First-principles data

* Al2S3 [Cc], on the lattice of Ga2S3: DFT (PBEsol) directional harmonic mean hole mass ⟨1/m_h*⟩⁻¹ 1.414 m_e
* AlN3Sc2 [Immm, no. 71], +1% biaxial (001) strain at constant perpendicular cell length: MS2 directional harmonic mean hole mass ⟨1/m_h*⟩⁻¹ 0.415 m_e, total energy per atom referenced to zero strain 3.357 meV per atom, mean biaxial stress (tension positive) 5.390 GPa